Calculated properties

## CHfSiO₆ (space group No. 1), +1% (100) biaxial strain
SCAN results
CBM effective mass: 1.93 m_e

## Cd₄SiS₆ (space group No. 9)
GLLB-SC results
CBM effective mass: 0.23 m_e